At the harmonic transition-state theory on rev-vdW-DF2 level, the reaction Al(N(CH3)2)I2* → Al(N(CH3)2)I* + I* on Al-terminated θ-CuAl2(001) (remark: this method missed its lab check on barriers) shows a log10(k_1/s⁻¹), forward step, T = 200 °C of 11.5, a log10(k_1/s⁻¹), forward step, T = 300 °C of 11.7, a log10(k_1/s⁻¹), forward step, T = 400 °C of 11.8, a log10 of the reverse reaction rate per site in s⁻¹ at unit coverages and 300 °C of 10.2 and a log10 of the probability of reaction per surface impingement from the gas at 300 °C of 0.0.